{"formula": "Mn3Si5Tb2", "sg": "P4/mnc", "xc": "r²SCAN", "partial DOS of Tb 5d states at EF per eV and Tb atom": 0.38, "partial DOS of Mn 3d states at EF per eV and Mn atom": 0.69, "partial DOS of Si 3p states at EF per eV and Si atom": 0.14}